Computed values

HfWCr4 in F-43m was studied in r²SCAN, where its plasma frequency equals 4.09 eV, its rms Fermi velocity equals 3.24 ×10⁵ m/s and its resistivity times mean free path equals 10.4 ×10⁻¹⁶ Ω m².
SrLa2Rh in P63/mmc was studied in r²SCAN, where its plasma frequency equals 2.35 eV, its rms Fermi velocity equals 3.37 ×10⁵ m/s, its resistivity times mean free path equals 31.5 ×10⁻¹⁶ Ω m², its lowest plasma frequency equals 2.22 eV, its highest plasma frequency equals 2.41 eV and its resistivity times mean free path along best axis equals 30.6 ×10⁻¹⁶ Ω m².
Within r²SCAN, Zr2Ti5Co2Pd in P4/mbm is found to have a plasma frequency of 2.62 eV, a rms Fermi velocity of 2.01 ×10⁵ m/s, a resistivity times mean free path of 16.4 ×10⁻¹⁶ Ω m², a lowest plasma frequency of 1.83 eV, a highest plasma frequency of 3.72 eV and a resistivity times mean free path along best axis of 8.84 ×10⁻¹⁶ Ω m².
Within r²SCAN, CaZrAu2Ga2 in P-6m2 is found to have a plasma frequency of 3.75 eV, a rms Fermi velocity of 6.92 ×10⁵ m/s, a resistivity times mean free path of 25.4 ×10⁻¹⁶ Ω m², a lowest plasma frequency of 3.22 eV, a highest plasma frequency of 3.99 eV and a resistivity times mean free path along best axis of 25.2 ×10⁻¹⁶ Ω m².
NbPd14In in P4/mmm was studied in r²SCAN, where its plasma frequency equals 3.76 eV, its rms Fermi velocity equals 3.04 ×10⁵ m/s, its resistivity times mean free path equals 13.0 ×10⁻¹⁶ Ω m², its lowest plasma frequency equals 3.44 eV, its highest plasma frequency equals 3.91 eV and its resistivity times mean free path along best axis equals 13.0 ×10⁻¹⁶ Ω m².
Within r²SCAN, Ca2Pt4Ga3Sn in P-4m2 is found to have a plasma frequency of 3.91 eV, a rms Fermi velocity of 5.06 ×10⁵ m/s, a resistivity times mean free path of 17.2 ×10⁻¹⁶ Ω m², a lowest plasma frequency of 2.81 eV, a highest plasma frequency of 4.35 eV and a resistivity times mean free path along best axis of 13.6 ×10⁻¹⁶ Ω m².
Within r²SCAN, LaMnAuGe2 in I-4m2 is found to have a plasma frequency of 3.43 eV, a rms Fermi velocity of 5.12 ×10⁵ m/s, a resistivity times mean free path of 23.9 ×10⁻¹⁶ Ω m², a lowest plasma frequency of 3.42 eV, a highest plasma frequency of 3.43 eV and a resistivity times mean free path along best axis of 20.5 ×10⁻¹⁶ Ω m².
Ti2Mn2RhIrAl2 in P-4m2 was studied in r²SCAN, where its plasma frequency equals 0.91 eV, its rms Fermi velocity equals 1.43 ×10⁵ m/s, its resistivity times mean free path equals 102 ×10⁻¹⁶ Ω m², its lowest plasma frequency equals 0.80 eV, its highest plasma frequency equals 1.09 eV and its resistivity times mean free path along best axis equals 75.3 ×10⁻¹⁶ Ω m².